ZrHfIr6 in P4/mmm was studied in PET-MAD-S 1.6 (machine-learned potential), where its volume per atom equals 15.4 Å³ per atom.
Within GGA-PBEsol, ZnAl2O4 spinel in Fd-3m (-0.75% uniaxial strain along [111]) is found to have an ε(0) of 9.0. Experiment gives unstrained ZnAl2O4 (spinel, Fd-3m) a static permittivity of 8.5 (ceramic, microwave frequency).
Within r²SCAN, MgAl2GeO6 in R3 is found to have a me* of 0.42 mₑ.
HfTaPdSb3 in I212121 was studied in HSE, where its N(E) within ~0.4 eV of EF equals 0.429 states/eV per atom.
Within vdW-DF-C09, Ru6GeSi2 in P-6 is found to have a formation energy from the elements of -0.15 eV atom⁻¹.
Within SevenNet-0 (machine-learned potential), MgPbF6 in R-3 is found to have a lowest zone-center optical phonon frequency (negative if imaginary) of 79.47 1/cm.
Within PET-OMAD-S (machine-learned potential), Cu4TiTe4 in I-42m is found to have an elastic tensor component C44 of 27.71 GPa, a frequency of the highest optical mode at Γ in the computed cell of 273.3 1/cm, a νH of 0.322, a polycrystalline P-wave velocity of 3.749 km s⁻¹, a vt (polycrystal) of 1.922 km s⁻¹ and a ΘD (elastic) of 224.8 K.
Within GGA-PBEsol, CaCdGe in P4/nmm is found to have a bulk elastic modulus of 54 GPa.
Within TPSS, B11 TiAu is found to have a N(E) within ~0.2 eV of EF of 0.528 states/eV per atom and an average band velocity magnitude at EF of 4.087 10⁵ m/s.
Nb3Ru in Pm-3n was studied in HSE (remark: doubtful: it includes the strain energy of another functional's geometry), where its formation energy from the elements equals -0.30 eV atom⁻¹.
SrCaPt2Ga in Imm2 (-0.5% biaxial strain in the (010) plane) was studied in r²SCAN+SOC, where its N(E) within ~0.2 eV of EF equals 0.356 states/eV per atom.
Ti5MoCo4 in P4/mmm ((110) biaxial strain, ε∥ = +1.5%, ε⊥ = 0) was studied in MACE-MPA-0 (machine-learned potential), where its strain energy Es equals 6.427 meV atom⁻¹ and its mean in-plane stress σ∥ (positive = tensile) equals 4.818 GPa.
Within r²SCAN+rVV10, InBN2 in P-4m2 is found to have a volume per atom of 10.0 Å³ per atom.
CdPb3Sn2S6 in Pm (at 3 GPa) was studied in GGA-PBEsol (remark: without LO-TO splitting), where its highest-frequency Γ mode without LO–TO splitting equals 257 1/cm.
CsKPdI4 in Pmmm was studied in TM (remark: doubtful), where its directionally averaged hole effective mass (harmonic mean) equals 0.844 mₑ.
Within HSEsol, MoW3 in Immm (+2% biaxial strain in the (010) plane) is found to have a N(E) within ~0.2 eV of EF of 0.346 states/eV per atom, an average band velocity magnitude at EF of 8.553 10⁵ m/s, a strain energy Es of 22.08 meV atom⁻¹ and a mean in-plane stress σ∥ (positive = tensile) of 11.05 GPa.
FeRhSi2 in P4/mmm (fixed FeCoSi2 cell) was studied in LDA, where its N(E) within ~0.2 eV of EF equals 0.715 states/eV per atom, its average band velocity magnitude at EF equals 2.926 10⁵ m/s, its spin polarization near EF equals 40.01 % and its largest local magnetic moment (spin contribution) equals 0.571 Bohr magnetons.
Within GGA-PBEsol, BaCa2O3 in Immm is found to have a ΘD (elastic) of 447.2 K.
germanium ditelluride in Fdd2 was studied in r²SCAN (remark: doubtful), where its ⟨ε∞⟩ equals 8.669 and its static refractive index n(0) averaged over directions equals 2.944.
TlFeS2 in C2/m was studied in PET-OMat-S (machine-learned potential) (remark: not the ground state), where its formation energy from the elements equals -0.40 eV atom⁻¹.
Cu4S3O in I-42m (at 2.5 GPa) was studied in PET-MAD-S 1.6 (machine-learned potential) (remark: without LO-TO splitting), where its highest-frequency Γ mode without LO–TO splitting equals 419 1/cm.
Cs2ThBr3Cl2I in Fmm2 was studied in GGA-PBEsol, where its ⟨ε∞⟩ equals 3.208 and its static refractive index n(0) averaged over directions equals 1.791.
Within PET-OMat-S (machine-learned potential), InGa4Al3As8 in R3m is found to have a GH of 36.36 GPa, a Young's modulus (Voigt–Reuss–Hill average) of 90.76 GPa, an elastic tensor component C11 of 114.5 GPa, an elastic tensor component C12 of 35.52 GPa, an elastic tensor component C13 of 29.16 GPa and an elastic tensor component C33 of 123.8 GPa.
Within GGA-PBEsol, ScAgO2 in P63/mmc (at 4 GPa) (remark: without LO-TO splitting) is found to have a highest-frequency Γ mode without LO–TO splitting of 696 1/cm.
Cs2NaRhCl6 in Fm-3m was studied in GGA-PBEsol, where its elastic tensor component C44 equals 11.83 GPa, its νH equals 0.268, its polycrystalline P-wave velocity equals 3.312 km s⁻¹, its vt (polycrystal) equals 1.865 km s⁻¹ and its ΘD (elastic) equals 207.4 K.
Ti4AgAl5 in P4/mmm was studied in HSE, where its volume per atom equals 16.1 Å³ per atom.
Within r²SCAN+D3(BJ), Sn3GeS2Se6 in P3m1 is found to have a theoretical band gap of 0.30 eV.
CuSbS in Pnma was studied in PBEsol+U, where its theoretical Eg^dir equals 0.186 eV.
Rb2Li2ZrTe4 in C222 was studied in WC, where its directionally averaged hole effective mass (harmonic mean) equals 0.623 mₑ.
Within r²SCAN, GeSi5 in Imm2 is found to have a volume per atom of 20.5 Å³ per atom.
Within GGA-PBEsol, Y2CuPt in Fm-3m is found to have a volume per atom of 20.3 Å³ per atom.
Within r²SCAN+D3(BJ)-ATM, orthorhombic barium germanate (remark: doubtful: it includes the strain energy of another functional's geometry) is found to have a formation energy from the elements of -2.52 eV atom⁻¹.